crystal  case  functional  remark  result
gaseous AlCl2(OH2)  name: aquadichloroaluminium  r²SCAN-D4//ωB97X-D3(BJ)  not checked against measurements  VIE 7.87 eV; IE_ad 6.42 eV; EA_v 0.83 eV; adiabatic electron affinity EA_ad (anion fragments into a weakly bound complex) 1.68 eV; VDE (fragmented anion, loosely held together) 3.05 eV
gaseous TiCl3I  name: trichloroiodotitanium  ωB97M-V//ωB97X-D3(BJ)  -  VIE 10.02 eV
gaseous GaMe2(OH2)  name: aquadimethylgallium  PBE0-D3(BJ)//ωB97X-D3(BJ)  not checked against measurements  VIE 6.34 eV; IE_ad 5.07 eV; EA_v 0.26 eV; adiabatic electron affinity EA_ad (anion fragments into a weakly bound complex) 1.11 eV; VDE (fragmented anion, loosely held together) 1.64 eV
gaseous Mo(EtCp)H2  name: (ethylcyclopentadienyl)dihydridomolybdenum  ωB97M-V//ωB97X-D3(BJ)  not checked against measurements  VIE 7.59 eV; IP_ad (cation rearranges during geometry optimization) 6.38 eV; EA_v 0.70 eV
gaseous MoFCl4  name: tetrachlorofluoromolybdenum  r²SCAN-D4//ωB97X-D3(BJ)  not checked against measurements  VIE 9.11 eV; IE_ad 9.00 eV; EA_v 3.31 eV; AEA 3.72 eV; VDE (anion) 3.84 eV
gaseous SnF4(CO)  name: carbonyltetrafluorotin  ωB97M-V//ωB97X-D3(BJ)  not checked against measurements; probably too low, as the hole spreads too widely  VIE 14.35 eV
gaseous Sn(CH2Ph)Cl3  name: (benzyl)trichlorotin  B2GP-PLYP-D3(BJ)//ωB97X-D3(BJ)  not checked against measurements  VIE 9.00 eV; IE_ad 8.66 eV; EA_v 0.56 eV; AEA 1.90 eV; VDE (anion) 3.36 eV
gaseous GeH2(iPr)  name: dihydrido(isopropyl)germanium  B2GP-PLYP-D3(BJ)//ωB97X-D3(BJ)  not checked against measurements  VIE 7.87 eV; IE_ad 7.05 eV; EA_v 0.81 eV; AEA 1.43 eV; VDE (anion) 1.94 eV
gaseous Ru(CO)4(CNMe)  name: tetracarbonyl(methyl isocyanide)ruthenium  PBE0-D3(BJ)//ωB97X-D3(BJ)  not checked against measurements  VIE 7.79 eV; IE_ad 6.85 eV; adiabatic electron affinity EA_ad (anion fragments into a weakly bound complex) 0.64 eV; VDE (fragmented anion, loosely held together) 2.87 eV
gaseous Ge(OEt)2  name: diethoxogermanium  ωB97M-V//ωB97X-D3(BJ)  not checked against measurements  VIE 9.55 eV; IP_ad (cation rearranges during geometry optimization) 8.55 eV; AEA 0.23 eV; VDE (anion) 0.76 eV
gaseous CHI3  name: triiodomethane  r²SCAN-D4//ωB97X-D3(BJ)  this method's mean absolute error is over its lab check's limit  VIE 8.67 eV
gaseous Ga(SiH3)2  name: bis(silyl)gallium  ωB97M-V//ωB97X-D3(BJ)  not checked against measurements  VIE 7.07 eV; IE_ad 6.16 eV; EA_v 1.16 eV; AEA 1.92 eV; VDE (anion) 2.53 eV
gaseous ZnCl(dmae)  name: chloro(2-dimethylaminoethoxo)zinc  PBE0-D3(BJ)//ωB97X-D3(BJ)  not checked against measurements  VIE 8.95 eV; IP_ad (cation rearranges during geometry optimization) 8.04 eV; AEA 0.22 eV; VDE (anion) 1.50 eV
gaseous CH2I  name: iodomethyl radical  r²SCAN-D4//ωB97X-D3(BJ)  not checked against measurements  VIE 8.54 eV; EA_v 0.26 eV; AEA 0.94 eV; VDE (anion) 1.71 eV
gaseous PhPO3H2  name: phenylphosphonic acid  PBE0-D3(BJ)//ωB97X-D3(BJ)  -  VIE 9.47 eV
gaseous TaCl4(NHtBu)  name: (tert-butylamido)tetrachlorotantalum  r²SCAN-D4//ωB97X-D3(BJ)  not checked against measurements  VIE 9.38 eV; EA_v 1.61 eV; AEA 1.97 eV; VDE (anion) 2.29 eV